First-principles data

We ran HSE on LiGd₃W₃SiO₁₆ [P-4] and found that its calculated minimum direct energy gap is 5.17 eV. When Tc₂Se₃S [P-1] is calculated with HSE, the calculated minimum direct energy gap is 1.39 eV.